Simulation summary

low-density amorphous InGaZnO4 (5.53 g/cm³), O atom (bonded to 2 Ga and 1 Zn; 1.83 Å from the defect) at interstitial H (charge -1; as a hydroxyl; nearest metals Ga at 2.4 Å, Zn at 2.5 Å, Zn at 2.5 Å, Zn at 2.9 Å and Ga at 3.1 Å) by r2SCAN (remark: not checked against measurements; a learned potential made the glass; it may ionize in a larger cell; metals trap two of the electrons, and in HSE06 such forms are almost never as stable as charge +1; includes a lasting rearrangement of the glass; without the cell's charged background, about 0.2 eV higher per unit of positive charge; with the core hole its sign may differ) → O 1s binding energy shift without final-state effects, relative to the O average in the defect-free film -0.16 eV, change in the atom's initial-state O 1s binding energy on introducing the defect 0.05 eV